Simulation summary

1. AuAsTe<sub>4</sub> (space group #12), at 4.5 GPa: optB88-vdW density of states within about 0.2 eV of the Fermi level 0.473 states/eV per atom
2. YPd<sub>2</sub>In (space group #194), at 9 GPa: DFT (PBEsol) density of states within about 0.2 eV of the Fermi level 0.554 states/eV per atom
3. Zr2AgAuZn2 (space group P-6m2), at 2.5 GPa: SOGGA density of states within about 0.2 eV of the Fermi level 0.507 states/eV per atom
4. LaZrCo<sub>2</sub>Pb<sub>2</sub> (space group #164): WC density of states within about 0.2 eV of the Fermi level 0.632 states/eV per atom